Computed values

crystal; symmetry; case; method; remark; result
YAuSi; P6_3mc; -; BEEF-vdW; without LO-TO splitting; highest Γ-point phonon frequency 292 cm⁻¹
Hf3ZrV2N6; P-6m2; in the Hf3ZrNb2N6 lattice; LDA; -; mean density of states in a window of roughly ±0.4 eV centred on E_F 0.544 states/eV per atom
Ru2Co; C2/c; -; HSE06; doubtful: the cell isn't fully relaxed; heat of formation 0.12 eV/atom
Ti3Cu; Pm-3n; on the lattice of Ti3Pd; HSE06; -; mean density of states in a window of roughly ±0.2 eV centred on E_F 0.598 states/eV per atom
Y2PtAl3; R-3m; -; r2SCAN; -; "ρ 6.513 g/cc; average nearest-neighbor distance 2.868 Å; length of lattice vector a 5.512 Å; lattice parameter c 13.19 Å; average of the 16 shortest interatomic distances from the Y site 3.243 Å"
2H-NbS2; -; -; MS-B86bl; -; mean density of states in a window of roughly ±0.2 eV centred on E_F 0.888 states/eV per atom
Sr3Sc2Ag2O5Se2; I4/mmm; -; r²SCAN+D3(BJ); -; heat of formation -2.68 eV/atom
Ca2SnF8; C2/m; +2.25% shear strain between [010] and [001]; PBEsol; -; calculated electronic band gap 4.75 eV
Mo2S3Se; Imm2; -; r2SCAN; -; "ρ 5.326 g/cc; average nearest-neighbor distance 2.427 Å; length of lattice vector a 6.757 Å; cell parameter along the b axis 6.937 Å; lattice parameter c 9.766 Å; average of the 6 shortest interatomic distances from the Mo site 2.472 Å"
Zr4Pt2CN; P-3m1; -; PET-OMat-S (machine-learned potential); -; volume per atom 16.2 Å3/atom
Nb6NiGa; Pm-3; -; HSE03; -; mean density of states in a window of roughly ±0.2 eV centred on E_F 1.249 states/eV per atom
Li4H2O2BrCl; Pm; -; PBEsol+D3(BJ); -; m_e* 0.47 m_e
Y2ZrP3; I4/mmm; -; r2SCAN; -; heat of formation -1.74 eV/atom
MgRhAgGa; F-43m; -; PET-OMAD-S (machine-learned potential); -; K_0 122 GPa
ZrTiC; C2/m; -; PBEsol; -; "electron-phonon interaction constant lambda 0.333; mean free path l_e of conduction electrons at room temperature 5.650 nm"
MgIn2GeN4; I-4; in the MgGa2GeN4 lattice; LDA; -; calculated E_g^dir 1.629 eV
TiPt2S2Se4; P3m1; -; PBEsol+DMFT; -; "long-time d-shell moment in the paramagnet (maximum over sites) 0.048 μB; highest instantaneous on-site magnetic moment of the d electrons 1.443 μB"
ZrSnTe4; P2/m; -; LDA (VWN); doubtful; mean density of states in a window of roughly ±0.2 eV centred on E_F 0.445 states/eV per atom
RbKPdBr3Cl; Pm; -; r2SCAN; -; volume per atom 34.5 Å3/atom
CrB-type ZrAl; -; -; r2SCAN; -; mean density of states in a window of roughly ±0.2 eV centred on E_F 0.612 states/eV per atom
SrAg2SnSi; I4mm; -; PBEsol; -; "ρ 6.777 g/cc; average nearest-neighbor distance 2.736 Å; length of lattice vector a 4.493 Å; lattice parameter c 10.93 Å; average of the 8 shortest interatomic distances from the Ag site 2.923 Å"
ZrPt2In; Fm-3m; -; LDA (VWN); -; "mean density of states in a window of roughly ±0.2 eV centred on E_F 0.593 states/eV per atom; Fermi velocity averaged over the Fermi surface 5.869 10⁵ m/s"
Li3H3ICl2Br3; Cm; -; r2SCAN; -; "mean shortest distance from Cl to any other atom 1.306 Å; mean shortest distance from I to any other atom 1.656 Å"
WSeTe; P-3m1; -; HSE06; -; calculated electronic band gap 0.00 eV